Ti3Sn in Pm-3n by r²SCAN => shortest Ti–Ti distance 2.63 angstrom, NN Ti–Sn separation 2.95 angstrom
monoclinic Rb$_2$PbPuSe$_4$ in P2/m, monoclinic by r2SCAN+rVV10 => NN Pu–Se separation 2.81 angstrom, NN Pb–Se separation 3.05 angstrom, NN Rb–Se separation 3.35 angstrom
Rb2Zn3F8 in C2/m by r²SCAN => NN Zn–F separation 2.00 angstrom, NN Rb–F separation 2.69 angstrom
hexagonal ZnSc$_4$N$_2$S in P$\bar{6}$m2, hexagonal by r²SCAN => NN Sc–N separation 2.23 angstrom, NN Sc–S separation 2.60 angstrom, NN Zn–Sc separation 2.92 angstrom
monoclinic CsMo$_2$O$_2$(PO$_4$)(P$_2$O$_7$) in P2/c, monoclinic by r2SCAN+U => NN P–O separation 1.51 angstrom, NN Mo–O separation 1.68 angstrom, NN Cs–O separation 3.22 angstrom
DyMn2O5 in Pbam by r2SCAN+U => NN Mn–O separation 1.86 angstrom, NN Dy–O separation 2.32 angstrom
LiGdO2 in P21/c by r²SCAN => NN Li–O separation 1.87 angstrom, NN Gd–O separation 2.24 angstrom
AgCdAlF6 in P-31c by r²SCAN => NN Al–F separation 1.82 angstrom, NN Cd–F separation 2.24 angstrom, NN Ag–F separation 2.47 angstrom
cubic Ce$_2$Pd$_{21}$Si$_6$ in Fm$\bar{3}$m, cubic by r²SCAN => NN Pd–Si separation 2.38 angstrom, shortest Pd–Pd distance 2.67 angstrom, NN Ce–Pd separation 2.85 angstrom
tetragonal CaMgCdF$_6$ in P4$_2$nm, tetragonal by r²SCAN => NN Mg–F separation 2.00 angstrom, NN Cd–F separation 2.21 angstrom, NN Ca–F separation 2.23 angstrom
tetragonal Ac$_2$CuO$_4$ in I4/mmm, tetragonal by r2SCAN+U => NN Cu–O separation 1.93 angstrom, NN Ac–O separation 2.49 angstrom
rhombohedral LaNi$_4$Ge$_2$ in R$\bar{3}$m, rhombohedral by r²SCAN => NN Ni–Ge separation 2.33 angstrom, NN La–Ge separation 3.11 angstrom
orthorhombic SrRh in Cmcm, orthorhombic by r²SCAN => shortest Rh–Rh distance 2.40 angstrom, NN Sr–Rh separation 3.04 angstrom
monoclinic Ca$_2$Mg$_3$Si$_4$ in C2/m, monoclinic by r²SCAN => shortest Si–Si distance 2.36 angstrom, NN Mg–Si separation 2.65 angstrom, NN Ca–Si separation 3.09 angstrom
TlTh2(PO4)3 in C2/c by r²SCAN => NN P–O separation 1.52 angstrom, NN Th–O separation 2.35 angstrom, NN Tl–O separation 2.85 angstrom
monoclinic Zr$_2$ON$_2$ in C2, monoclinic by r²SCAN => NN Zr–N separation 2.04 angstrom, NN Zr–O separation 2.08 angstrom
orthorhombic Fr$_2$O$_2$ in Immm, orthorhombic by r2SCAN+rVV10 => shortest O–O distance 1.50 angstrom, NN Fr–O separation 2.98 angstrom
monoclinic Hg$_2$P$_2$Se$_6$ in C2/c, monoclinic by r2SCAN+rVV10 => NN P–Se separation 2.17 angstrom, NN Hg–Se separation 2.60 angstrom
monoclinic HfVO$_4$F in C2/m, monoclinic by r²SCAN => NN V–O separation 1.66 angstrom, NN Hf–O separation 2.07 angstrom, NN Hf–F separation 2.08 angstrom
monoclinic La$_4$Bi$_2$PN$_2$ in C2/m, monoclinic by r2SCAN+rVV10 => NN La–N separation 2.25 angstrom, NN La–P separation 2.92 angstrom, shortest Bi–Bi distance 2.97 angstrom
hexagonal Na$_2$AuSn$_3$ in P6$_3$/mmc, hexagonal by r²SCAN => NN Au–Sn separation 2.72 angstrom, NN Na–Au separation 3.13 angstrom, NN Na–Sn separation 3.23 angstrom
PbMnO3 in P2/c by r2SCAN+U+rVV10 => NN Mn–O separation 1.91 angstrom, NN Pb–O separation 2.29 angstrom
monoclinic Rb$_2$Pb$_2$Te$_2$S in C2/m, monoclinic by r2SCAN+rVV10 => NN Pb–S separation 2.75 angstrom, NN Pb–Te separation 3.06 angstrom, NN Rb–S separation 3.33 angstrom
tetragonal Ba$_2$GaBi$_5$ in I4mm, tetragonal by r2SCAN+rVV10 => NN Ga–Bi separation 3.06 angstrom, NN Ba–Bi separation 3.70 angstrom
tetragonal La$_2$HfPt$_4$Ge$_3$ in P$\bar{4}$m2, tetragonal by r²SCAN => NN Pt–Ge separation 2.47 angstrom, NN Hf–Pt separation 2.64 angstrom, NN La–Ge separation 3.30 angstrom
Ba3ZnU2O9 in P-3m1 by r2SCAN+U => NN U–O separation 2.10 angstrom, NN Zn–O separation 2.14 angstrom, NN Ba–O separation 2.93 angstrom
orthorhombic InGaSn$_4$ in Immm, orthorhombic by r²SCAN => shortest Sn–Sn distance 3.10 angstrom, NN In–Ga separation 3.11 angstrom
RbAgCO3 in Ibca by r²SCAN => NN C–O separation 1.27 angstrom, NN Ag–O separation 2.09 angstrom, NN Rb–O separation 2.87 angstrom
tetragonal SrMg$_2$Ir$_2$B in P4/mmm, tetragonal by r²SCAN => NN Ir–B separation 2.11 angstrom, NN Mg–Ir separation 2.63 angstrom, NN Sr–B separation 3.14 angstrom
monoclinic Ni$_2$Pt$_3$O$_8$ in C2/m, monoclinic by r2SCAN+U => NN Ni–O separation 1.95 angstrom, NN Pt–O separation 1.99 angstrom
cubic Cs$_6$O(AsO$_4$)Br in F$\bar{4}$3m, cubic by r2SCAN+rVV10 => NN As–O separation 1.70 angstrom, NN Cs–O separation 2.80 angstrom, NN Cs–Br separation 4.10 angstrom
orthorhombic La$_2$CuAg in Pmn2$_1$, orthorhombic by r²SCAN => NN Cu–Ag separation 2.82 angstrom, NN La–Ag separation 3.06 angstrom, NN La–Cu separation 3.06 angstrom